According to r2SCAN+rVV10 shifted to the HSE06 gap, FrK3S2 (space group Pmc21, no. 26) has a long-wavelength refractive index of 1.90, an ε_inf of 3.60, a refractive index at 589 nm of 1.98, a birefringence in the long-wavelength limit of 0.015, an optical birefringence at 589 nm of 0.021 and a ν_d of 15. According to r2SCAN shifted to the HSE06 gap, Cr2HfMnS6 (space group R3, no. 146) has a long-wavelength refractive index of 3.15, an ε_inf of 9.93, a refractive index at 589 nm of 4.44, a birefringence in the long-wavelength limit of 0.116, an optical birefringence at 589 nm of 1.018 and an energy at which direct absorption first reaches 1 per micrometre of 1.91 eV. According to r2SCAN+rVV10 shifted to the HSE06 gap, Tb3YS6 (space group R-3) has a long-wavelength refractive index of 2.34, an ε_inf of 5.45, a refractive index at 589 nm of 2.45, a birefringence in the long-wavelength limit of 0.033, an optical birefringence at 589 nm of 0.035 and a ν_d of 15. At the r2SCAN+U+rVV10 shifted to the HSE06 gap level, CdI2-type Cl2V (space group P-3m1, no. 164) shows a long-wavelength refractive index of 1.87, an ε_inf of 3.51, a refractive index at 589 nm of 1.91, a birefringence in the long-wavelength limit of 0.077, an optical birefringence at 589 nm of 0.086 and a ν_d of 37. According to r2SCAN+rVV10 shifted to the HSE06 gap, GaHTe (space group Cm, no. 8) has a long-wavelength refractive index of 2.61, an ε_inf of 6.79, a refractive index at 589 nm of 2.90, a birefringence in the long-wavelength limit of 0.255, an optical birefringence at 589 nm of 0.294 and an energy at which direct absorption first reaches 1 per micrometre of 2.78 eV. According to r2SCAN shifted to the HSE06 gap, NaBa3SbO6 (space group R-3c) has a long-wavelength refractive index of 1.88, an ε_inf of 3.52, a refractive index at 589 nm of 1.91, a birefringence in the long-wavelength limit of 0.010, an optical birefringence at 589 nm of 0.011 and a ν_d of 39. At the r2SCAN+rVV10 shifted to the HSE06 gap level, BaCd2S3 (space group Cmc21, no. 36) shows a long-wavelength refractive index of 2.18, an ε_inf of 4.74, a refractive index at 589 nm of 2.30, a birefringence in the long-wavelength limit of 0.045, an optical birefringence at 589 nm of 0.040 and an energy at which direct absorption first reaches 1 per micrometre of 2.77 eV. At the r2SCAN+rVV10 shifted to the HSE06 gap level, BaCl6LiTm (space group P-31c, no. 163) shows a long-wavelength refractive index of 1.69, an ε_inf of 2.87, a refractive index at 589 nm of 1.72, a birefringence in the long-wavelength limit of 0.000, an optical birefringence at 589 nm of 0.000 and a ν_d of 45.